Calculated properties

Task: estimate the r2SCAN result for CaYCuSe3 (space group P21/m).
Answer: nearest neighbours (Cu–Se) 2.48 Å, nearest neighbours (Y–Se) 2.81 Å and nearest neighbours (Ca–Se) 3.00 Å

Q: What does r2SCAN+rVV10 give for BaBrEuP (space group No. 160)?
A: The volume is 32.4 Å³ per atom.

Q: What does r2SCAN give for AuIn₈Pd₆ (space group No. 148)?
A: The elastic constant (C11) is 151 GPa, the elastic constant (C12) is 86.4 GPa, the elastic constant (C13) is 77.1 GPa, the elastic constant (C33) is 192 GPa, the elastic constant (C44) is 35.1 GPa and the elastic constant (C14) is -0.5 GPa.

Q: What does r2SCAN give for NiTaZr₂ (space group No. 123)?
A: The width of hyperbolic range is 0.00 eV and the mean interband ε2 from 800 to 2500 nm is 58.

Q: What does r2SCAN give for rubidium zirconate (space group No. 63)?
A: The mean Bader basin volume (Rb) is 25.7 Å³, the mean Bader basin volume (Zr) is 11.6 Å³ and the mean Bader basin volume (O) is 18.1 Å³.

Task: estimate the r2SCAN result for RhIrPd (space group Pmmn).
Answer: theoretical band gap 0.00 eV

Task: estimate the r2SCAN+U result for Ni2Pt3O8 (space group C2/m).
Answer: shear modulus 60.7 GPa, Young's modulus 160 GPa, Poisson ratio 0.32, density 9.40 g/cm³, hydrostatic bulk modulus 135 GPa and universal anisotropy index 1.3

Q: What does r2SCAN give for MgTiIr4Zn2 (space group P4/mmm)?
A: The permittivity at 633 nm (ε1) is 8.0 and the permittivity at 633 nm (ε2) is 19.

Q: What does r2SCAN+rVV10 give for InSbTe3 (space group P21/m)?
A: The states at the Fermi level is 0.085 per eV per atom.

Q: What does r2SCAN give for Ge₂SnZr₅ (space group No. 140)?
A: The states at Fermi level with spin-orbit coupling is 0.88 per eV per atom.

Q: What does r2SCAN give for Ga₂PdPt (space group No. 4)?
A: The mean Bader basin volume (Pd) is 16.5 Å³, the mean Bader basin volume (Pt) is 19.3 Å³ and the mean Bader basin volume (Ga) is 11.7 Å³.

Q: What does r2SCAN give for Np₃CmO₈ (space group No. 166)?
A: The net moment is 15 μB per formula unit and the magnetisation is 1.09 T.